Computed values

Si(100) (2×1) dimer surface, one OH and one H per dimer, OH on the same-side atom of successive dimers, reaction O-H* + O-Si(SiCl3)Cl2* → (O)2Si(SiCl3)Cl* + HCl (later ligand exchange; following O-H* + Si2Cl6 → O-Si(SiCl3)Cl2* + HCl; the grafted Si is bonded to one O of the surface; SiCl3 = trichlorosilyl), 1.18 nm² surface cell / RPBE//r2SCAN+rVV10 (remark: r2SCAN+rVV10 missed its lab check on barriers; may be largely strain) / activation barrier 1.56 eV / reverse barrier (from the adsorbed products) 0.37 eV
amorphous InGaZnO_x (In/Ga/Zn molar ratio 1/3/2), O atom (bonded to 2 Ga and 1 Zn; 3.97 Å from the defect) at interstitial H (charge +1; as a hydroxyl; nearest metals Ga at 2.3 Å, Zn at 2.4 Å, Zn at 2.7 Å, Zn at 2.7 Å and Ga at 3.2 Å) / r2SCAN (remark: such values missed their lab check; a learned potential made the glass) / quadrupole coupling C_Q of ¹⁷O 4.52 MHz / field-gradient asymmetry η 0.45
an adatom of S on free-standing monolayer MoS2 (2H) under 2% biaxial compression / r2SCAN+rVV10 (remark: not checked against measurements) / formation energy when neutral (from α-S) 1.06 eV / formation energy when neutral (Mo-rich) 2.43 eV / formation energy when neutral (S-rich) 1.06 eV
dissociation of Ru(acac)3* into Ru(acac)2* and acac* on Ru(0001) with 7.5 preadsorbed H atoms per nm², 1.59 nm² cell, acac: acetylacetonate / harmonic transition-state theory on r2SCAN+rVV10//rev-vdW-DF2 (remark: the same calculation in rev-vdW-DF2 missed its lab check on clean surfaces' barriers; any barrier to entering the layer is left out; DFT didn't follow the whole path; may be too fast, as any rise to the separated fragments isn't counted) / log10 of the reaction probability per collision from the gas (300 °C, if the layer doesn't block it) 0.0